First-principles data

Within HSE06 on r²SCAN geometries, an O atom (bonded to 3 Ga; 3.13 Å from the defect) at an O vacancy (charge 0; the missing O was bonded to 1 Ga and 3 Zn; nearest metals Zn at 1.5 Å, Ga at 1.5 Å, Zn at 2.0 Å, Zn at 2.3 Å and Zn at 3.4 Å) in amorphous In-Ga-Zn-O (In:Ga:Zn = 1:3:6) (remark: such values missed their lab check; a learned potential made the glass) is found to have a quadrupole coupling C_Q of ¹⁷O of 5.58 MHz.
An O atom (bonded to 3 In at 2.05 to 2.13 Å) in glassy InGaZnO4 (quenched structure 6, no defects) was studied in LAK on r²SCAN geometries (remark: such values missed their lab check; a learned potential made the glass), where its quadrupole coupling C_Q of ¹⁷O equals 4.02 MHz.
An O atom (neighbours Zn at 1.96 Å (which has 4 O), Zn at 1.97 Å (4 O), In at 2.21 Å (6 O), Zn at 2.27 Å (5 O); 2.59 Å from the defect) at interstitial H (charge -1; as H on metal; nearest metals Ga at 1.6 Å, Zn at 2.1 Å, In at 3.1 Å, Zn at 3.2 Å and In at 3.3 Å) in amorphous In-Ga-Zn-O (In:Ga:Zn = 3:1:2) was studied in r2SCAN (remark: such values missed their lab check; a learned potential made the glass; usually not the lowest form at this charge; includes a lasting rearrangement of the glass), where its quadrupole coupling C_Q of ¹⁷O equals -2.75 MHz and its field-gradient asymmetry η equals 0.83.
Within LAK on r²SCAN geometries, an O atom (bonded to 2 Ga and 1 Zn; 3.65 Å from the defect) at interstitial H (charge +1; as a hydroxyl; nearest metals Zn at 2.5 Å, In at 2.5 Å, Ga at 2.5 Å, Zn at 2.6 Å and In at 2.7 Å) in amorphous In-Ga-Zn-O (In:Ga:Zn = 1:3:2) (remark: such values missed their lab check; a learned potential made the glass) is found to have a quadrupole coupling C_Q of ¹⁷O of 5.10 MHz.
Within LAK on r²SCAN geometries, an O atom (bonded to 2 In and 1 Ga; 2.28 Å from the defect) at an O vacancy (charge +2; the missing O was bonded to 2 In, 1 Ga and 1 Zn; nearest metals Ga at 2.3 Å, In at 2.3 Å, In at 2.5 Å, Zn at 2.7 Å and In at 3.6 Å) in amorphous In-Ga-Zn-O (In:Ga:Zn = 4:1:1) (remark: such values missed their lab check; a learned potential made the glass; includes a lasting rearrangement of the glass) is found to have a quadrupole coupling C_Q of ¹⁷O of 6.05 MHz.
Within r²SCAN with semicore states, an O atom (bonded to 3 Ga at 1.83 to 2.14 Å) in indium gallium oxide (amorphous, 1 In per 5 Ga) (quenched structure 2, no defects) (remark: such values missed their lab check; a learned potential made the glass) is found to have a quadrupole coupling C_Q of ¹⁷O of 4.86 MHz.
An O atom (bonded to 2 In and 2 Zn; 2.99 Å from the defect) at an O vacancy (charge +2; the missing O was bonded to 1 In, 1 Ga and 2 Zn; nearest metals Ga at 2.0 Å, Zn at 2.1 Å, Zn at 2.6 Å, In at 2.7 Å and Zn at 3.2 Å) in amorphous In-Ga-Zn oxide (In:Ga:Zn = 1:1:4) was studied in HSE06 on r²SCAN geometries (remark: such values missed their lab check; a learned potential made the glass; includes a lasting rearrangement of the glass), where its quadrupole coupling C_Q of ¹⁷O equals 4.12 MHz.
An O atom (bonded to 4 Ga at 1.91 to 2.13 Å) in gallium zinc oxide (amorphous, 5 Ga per 1 Zn) (quenched structure 1, no defects) was studied in HSE06 on r²SCAN geometries (remark: such values missed their lab check; a learned potential made the glass), where its quadrupole coupling C_Q of ¹⁷O equals 1.74 MHz.
Within LAK on r²SCAN geometries, an O atom (bonded to 2 In and 1 Ga; 3.22 Å from the defect) at an O vacancy (charge 0; the missing O was bonded to 1 In and 3 Zn; nearest metals Zn at 1.5 Å, Zn at 1.6 Å, In at 2.0 Å, Zn at 3.1 Å and Ga at 3.6 Å) in amorphous In-Ga-Zn-O (In:Ga:Zn = 2:1:2) (remark: such values missed their lab check; a learned potential made the glass) is found to have a quadrupole coupling C_Q of ¹⁷O of 3.85 MHz.
An O atom (bonded to 4 In; to 2 In and 1 Zn without the defect; 3.47 Å from the defect) at interstitial H (charge -1; as a hydroxyl; nearest metals In at 2.5 Å, Zn at 2.5 Å, In at 2.9 Å, Zn at 3.0 Å and In at 3.2 Å) in amorphous In-Ga-Zn-O (In:Ga:Zn = 2:2:1) was studied in HSE06 on r²SCAN geometries (remark: such values missed their lab check; a learned potential made the glass; metals trap two of the electrons, and in HSE06 such forms are almost never as stable as charge +1; includes a lasting rearrangement of the glass), where its quadrupole coupling C_Q of ¹⁷O equals 1.49 MHz.
Within LAK on r²SCAN geometries, an O atom (bonded to 1 In, 1 Ga and 1 Zn; 3.32 Å from the defect) at interstitial H (charge -1; as a hydroxyl; nearest metals Ga at 2.4 Å, In at 2.7 Å, In at 2.9 Å, Zn at 2.9 Å and In at 3.1 Å) in amorphous In-Ga-Zn oxide (In:Ga:Zn = 2:1:1) (remark: such values missed their lab check; a learned potential made the glass; the structure isn't a minimum in HSE06; it may ionize in a larger cell; metals trap two of the electrons, and in HSE06 such forms are almost never as stable as charge +1; includes a lasting rearrangement of the glass) is found to have a quadrupole coupling C_Q of ¹⁷O of 5.21 MHz.
Within HSE06 on r²SCAN geometries, an O atom (bonded to 1 In and 3 Zn at 1.89 to 2.13 Å) in amorphous In-Ga-Zn-O (In:Ga:Zn = 4:2:3) (quenched structure 3, no defects) (remark: such values missed their lab check; a learned potential made the glass) is found to have a quadrupole coupling C_Q of ¹⁷O of -2.65 MHz.
Within HSE06 on r²SCAN geometries, an O atom (bonded to 3 Ga at 1.84 to 1.96 Å) in gallium zinc oxide (amorphous, 1 Ga per 1 Zn) (quenched structure 2, no defects) (remark: such values missed their lab check; a learned potential made the glass) is found to have a quadrupole coupling C_Q of ¹⁷O of 4.00 MHz.
Within LAK on r²SCAN geometries, an O atom (bonded to 3 Ga; 2.46 Å from the defect) at interstitial H (charge +1; as a hydroxyl; nearest metals Ga at 2.3 Å, Ga at 2.4 Å, Ga at 2.4 Å, Ga at 2.8 Å and Ga at 3.0 Å) in glassy Ga2O3 (remark: such values missed their lab check; a learned potential made the glass) is found to have a quadrupole coupling C_Q of ¹⁷O of 5.38 MHz.
An O atom (bonded to 2 In and 1 Ga; 2.50 Å from the defect) at an O vacancy holding one H (charge -1; as H on metal; the missing O was bonded to 4 In; nearest metals In at 2.1 Å, In at 2.3 Å, In at 2.3 Å, In at 2.6 Å and Ga at 3.1 Å) in indium gallium oxide (amorphous, 1 In per 1 Ga) was studied in r2SCAN (remark: such values missed their lab check; a learned potential made the glass; it may ionize in a larger cell; metals trap two of the electrons, and in HSE06 such forms are almost never as stable as charge +1), where its quadrupole coupling C_Q of ¹⁷O equals 4.57 MHz and its field-gradient asymmetry η equals 0.23.
An O atom (bonded to 3 In; 3.87 Å from the defect) at an O vacancy (charge +2; the missing O was bonded to 1 In and 3 Zn; nearest metals Zn at 2.0 Å, Zn at 2.0 Å, Zn at 2.3 Å, In at 2.7 Å and In at 3.3 Å) in indium zinc oxide (amorphous, 2 In per 1 Zn) was studied in r2SCAN (remark: such values missed their lab check; a learned potential made the glass), where its quadrupole coupling C_Q of ¹⁷O equals 3.69 MHz and its field-gradient asymmetry η equals 0.67.
Within HSE06 on r²SCAN geometries, an O atom (bonded to 2 In and 1 Zn; 3.72 Å from the defect) at interstitial H (charge -1; as a hydroxyl; nearest metals Zn at 2.3 Å, Ga at 2.4 Å, In at 2.6 Å, In at 2.6 Å and In at 2.9 Å) in amorphous In-Ga-Zn-O (In:Ga:Zn = 10:1:1) (remark: such values missed their lab check; a learned potential made the glass; it may ionize in a larger cell; metals trap two of the electrons, and in HSE06 such forms are almost never as stable as charge +1; includes a lasting rearrangement of the glass) is found to have a quadrupole coupling C_Q of ¹⁷O of 5.82 MHz.
Within HSE06 on r²SCAN geometries, an O atom (bonded to 2 In and 2 Zn at 2.06 to 2.28 Å) in amorphous In-Ga-Zn oxide (In:Ga:Zn = 5:1:6) (defect-free, quenched sample 3) (remark: such values missed their lab check; a learned potential made the glass) is found to have a quadrupole coupling C_Q of ¹⁷O of -2.51 MHz.
An O atom (bonded to 3 In at 2.05 to 2.10 Å) in amorphous In-Ga oxide (In:Ga = 2:1) (defect-free, quenched sample 2) was studied in LAK on r²SCAN geometries (remark: such values missed their lab check; a learned potential made the glass), where its quadrupole coupling C_Q of ¹⁷O equals 4.92 MHz.
An O atom (bonded to 3 In; 3.22 Å from the defect) at interstitial H (charge +1; as a hydroxyl; nearest metals In at 2.5 Å, In at 2.6 Å, In at 2.9 Å, In at 3.1 Å and In at 3.3 Å) in amorphous In2O3 was studied in r2SCAN (remark: such values missed their lab check; a learned potential made the glass; the structure isn't a minimum in HSE06), where its quadrupole coupling C_Q of ¹⁷O equals 5.20 MHz and its field-gradient asymmetry η equals 0.74.
An O atom (bonded to 2 In and 2 Ga; 2.71 Å from the defect) at an O vacancy (charge +2; the missing O was bonded to 1 In and 2 Ga; nearest metals In at 2.2 Å, Ga at 2.2 Å, Ga at 2.3 Å, In at 3.4 Å and Zn at 3.4 Å) in amorphous In-Ga-Zn oxide (In:Ga:Zn = 2:3:1) was studied in r2SCAN (remark: such values missed their lab check; a learned potential made the glass), where its quadrupole coupling C_Q of ¹⁷O equals 3.94 MHz and its field-gradient asymmetry η equals 0.68.
An O atom (bonded to 2 Ga and 1 Zn; 3.94 Å from the defect) at an O vacancy holding one H (charge -1; as H on metal; the missing O was bonded to 3 Ga; nearest metals Ga at 1.4 Å, Ga at 1.6 Å, Ga at 2.2 Å, Ga at 3.4 Å and Zn at 3.4 Å) in amorphous Ga-Zn oxide (Ga:Zn = 2:1) was studied in HSE06 on r²SCAN geometries (remark: such values missed their lab check; a learned potential made the glass; metals trap two of the electrons, and in HSE06 such forms are almost never as stable as charge +1; the sign means little, as η is near 1), where its quadrupole coupling C_Q of ¹⁷O equals 4.17 MHz.